According to HSE06 hybrid DFT, a Mg-for-Al substitution (site 3 of 3) in In2Ga2Al3As7 (space group Cm) (1 in 9) (remark: doubtful: it includes the strain energy of another functional's geometry) has a ΔE_sub of 0.9 eV.

At the SevenNet-0 (machine-learned potential) level, RbMgAgTe2 (space group I-4m2) shows a stiffness matrix element C44 of 3.58 GPa, a Poisson's ratio (Voigt–Reuss–Hill average) of 0.301, a longitudinal sound velocity v_l (polycrystalline) of 2.023 km s⁻¹, a transverse wave speed c_T in a polycrystalline solid of 1.078 km s⁻¹ and a Debye temperature from elastic wave velocities of 111.2 K.

According to r2SCAN meta-GGA, the MgY2Ag(110) surface (space group P4/mmm) (7.8 Å film) has a work function φ of 3.5 eV.

According to HSE06 hybrid DFT, the BaSnCuSe3(001) surface (space group P21/m) (8.6 Å film) (remark: doubtful: the cells may differ in a second way, such as a distortion that only some of them made, so their differences needn't come from the stated change) has a calculated bandgap of 0.0 eV.